Calculated properties

Compound  Method  Remark  Result
asymmetric 43.1° grain boundary (3 -15 5)/(13 -9 3) (Σ37) in fcc Ir  r2SCAN  -  area-normalized excess volume 0.41 Å; minimum Ir-Ir internuclear distance 2.42 Å
asymmetric 21.8° grain boundary (1 -5 3)/(1 -17 5) (Σ21) in L12 Al3Sc  r2SCAN  -  area-normalized excess volume 0.36 Å; minimum Al-Al internuclear distance 2.49 Å; d$_{min}$(Al-Sc) 2.70 Å; minimum Sc-Sc internuclear distance 3.11 Å
a fault with a vector of about [0.43 -0.36 0.5], which began as the Al-rich antiphase boundary on (2 1 0) with displacement vector 1/2[1 -1 1] in CsCl-type IrAl  r2SCAN  it slid to another displacement vector as it relaxed  excess volume per area (against the perfect crystal with as many atoms) 0.04 Å; minimum Al-Al internuclear distance 2.60 Å; d$_{min}$(Al-Ir) 2.42 Å; minimum Ir-Ir internuclear distance 2.95 Å
Al-rich antiphase boundary formed on (1 0 0) between domains of CsCl-type NiAl displaced by 1/2[1 $\bar{1}$ 1]  r2SCAN  -  excess volume per area (against the perfect crystal with as many atoms) 0.40 Å; minimum Al-Al internuclear distance 2.78 Å; d$_{min}$(Al-Ni) 2.43 Å; minimum Ni-Ni internuclear distance 2.86 Å
asymmetrical ($\bar{6}$ 6 7)/($\bar{7}$ 7 5) tilt grain boundary formed by a 12.7° relative rotation around [110] in the CsCl-type phase of RuAl  r2SCAN  -  area-normalized excess volume 0.22 Å; minimum Al-Al internuclear distance 2.44 Å; d$_{min}$(Al-Ru) 2.31 Å; minimum Ru-Ru internuclear distance 2.46 Å
asymmetric [110] tilt grain boundary in fcc Cu with misorientation angle 78.6° and boundary planes (0 0 1)/($\bar{7}$ 7 2)  r2SCAN  a lower structure may exist; may depend on the cell's size  area-normalized excess volume 0.20 Å; minimum Cu-Cu internuclear distance 2.38 Å